## Li1 Sn1 Te2 (No. 166)
r2SCAN results
mean atomic volume: 28 A^3/atom